First-principles data

At the the study of adsorption in HSE06+D4 (starting from r2SCAN's structures) level, orthorhombic F16 Nb1 V7 (100) (space group Immm, #71) (slab: large) shows a hydrogen adsorption energy E_ads at the HSE06-D4 level of -0.37 eV.